{"compound": "wurtzite gallium mononitride", "space_group": "P63mc", "system": "complex formed by a S-on-N substitution and a vacant Ga site, q = -1, point group C1, approximately Cs", "method": "HSE06 at r2SCAN's lattice", "average S–Ga bond length over 3 bonds to the defect S [angstrom]": 2.260}